First-principles data

NV⁻ center in diamond with Si at the back site under (−1, −1, +0.5)% strain by VASP (PBE) → zero-field splitting D 2888 MHz, rhombic zero-field splitting parameter E 101 MHz, ¹³C Fermi contact term at C1 110 MHz
NV (charge state −1, cap = 2 × Sn, side = C) in zinc-blende SiC with strain components (+2%, +2%, −2%) by our DFT code (PBE, 216 sites) → zero-field splitting D 569.5 MHz, rhombic zero-field splitting parameter E 273 MHz, ¹³C Fermi contact term at C1 49.3 MHz
VV⁰ in 3C-SiC with cap Sn and back Sn at (−0.5, −0.5, −0.5)% strain by VASP (PBE) → zero-field splitting D 1537 MHz, rhombic zero-field splitting parameter E 27.5 MHz